First-principles data

| Compound | Symmetry | Case | Theory | Remark | Result | experiment |
|---|---|---|---|---|---|---|
| GaB₃N₂P₂ | No. 25 | - | PBEsol+D3(BJ) | - | electron effective mass 0.44 m_0 | - |
| LiPt₆Pd | No. 123 | - | PET-OMat-S (machine-learned potential) | without LO-TO splitting | highest phonon wavenumber at q = 0 (without LO–TO splitting) 373 1/cm | - |
| TaWMo₂P₄ | No. 25 | under biaxial strain of -1.6% in the (001) plane | MS2 | - | density of electronic states g(E) within roughly 0.2 eV on either side of the Fermi level 0.369 states/eV per atom | - |
| Ruddlesden-Popper strontium orthostannate | No. 139 | - | DFT (PBE) | - | V/N 15.4 A^3/atom | - |
| 2H-tungsten telluride | - | under biaxial strain of -4.5% in the (0001) plane | DFT-LDA | - | computed smallest direct gap 0.937 eV | - |
| Sc₂TiSiO₇ | No. 8 | ε_[100] = -0.5%, uniaxial | DFT (PBEsol) | - | V/N 12.2 A^3/atom | - |
| Fe₂SbO₅ | No. 141 | - | DFT (PBEsol) | - | heat of formation -1.08 eV/atom | - |
| Ge₃Si₃N₈ | No. 6 | under biaxial strain of +1% in the (100) plane | DFT (PBE) | - | mean in-plane normal stress in the tension-positive convention 3.523 GPa | - |
| CdZnAsBr | No. 160 | - | MACE-MPA-0 (machine-learned potential) | - | heat of formation -0.33 eV/atom | - |
| NbPI | No. 187 | under 0.5 GPa | optB88-vdW | - | density of electronic states g(E) within roughly 0.2 eV on either side of the Fermi level 0.967 states/eV per atom | - |
| Ta₃NbC₄ | No. 12 | uniaxially strained by +1% along [001], zero transverse strain | DFT (PBEsol) | - | density of electronic states g(E) within roughly 0.2 eV on either side of the Fermi level 0.334 states/eV per atom | - |
| AlAsO4 | P3121 | -0.8% uniaxial strain along [0001] | DFT (PBE) | - | E_strained − E_unstrained 0.242 meV atom⁻¹; uniaxial stress σ (positive in tension) -0.580 GPa | - |
| Na₂Sn₂O₅ | No. 123 | - | SevenNet-l3i5 (machine-learned potential) | - | wavenumber of the lowest-lying optical phonon at the Brillouin zone centre (negative if imaginary) 16.95 1/cm | - |
| chalcopyrite silver gallium diselenide | - | - | PBE+D3(BJ) | - | computed electronic band gap 0.29 eV | band gap 1.83 eV (direct) |
| Y3AlIn2N6 | P31m | - | PET-OMat-S (machine-learned potential) | - | polycrystalline shear modulus in the Voigt-Reuss-Hill approximation 45.03 GPa; isotropic Young's modulus in the Voigt–Reuss–Hill (VRH) scheme 119.8 GPa; elastic stiffness constant C11 190.0 GPa; elastic stiffness constant C12 92.08 GPa; elastic stiffness constant C13 93.77 GPa; elastic stiffness constant C33 136.5 GPa | - |
| Mn₅Pt₂Pd₃ | No. 10 | - | SevenNet-0 (machine-learned potential) | - | bulk modulus K 156 GPa | - |